Simulation summary

| Compound | Symmetry | Case | Theory | Remark | Hole conductivity effective mass (directional harmonic mean) [m_0] |
|---|---|---|---|---|---|
| Mg2SnSiO6 | R3, rhombohedral | - | r2SCAN+D3(BJ) | doubtful | 2.045 |
| Ba2ZrTiO6 | P4/mmm, tetragonal | (001)-plane biaxial strain: -1% | PW91 | doubtful | 2.083 |
| MgHfSi2O7 | C2 | - | r2SCAN+D3(BJ)-ATM | - | 2.516 |
| Mo4SSe5Te2 | Pm, monoclinic | uniaxial strain ε = -1.5% along [010] | DFT-LDA | - | 1.109 |